DFT results

Task: estimate the DFT-HSE06 result for ruthenium replacing tin in rutile SnO2 (charge +1, spin 3/2, about D2h symmetry, nucleus: Sn with 6 O at 2.06 to 2.13 Å, 3.74 Å from the atom with the most spin, mean of 4 alike) (remark: the isotropic part lacks core polarization).
Answer: ¹¹⁹Sn isotropic hyperfine parameter -9.29 MHz and axial component b of the tin-119 hyperfine tensor (A∥ = A_iso + 2b) -1.29 MHz